According to HSE06 hybrid DFT, La2OSe2 (P21/c) (element: H) has an average binding energy per H atom in the voids of -0.52 eV, a volume expansion upon H insertion of 3.5 % and a calculated E$_g$ (H-filled) of 2.94 eV.

At the HSE06+D3 level, CuBeGaSe$_3$ (Cm, no. 8) (element: H) shows an average binding energy per H atom in the voids of -0.75 eV, a volume expansion upon H insertion of 10.0 % and a calculated E$_g$ (H-filled) of 2.25 eV.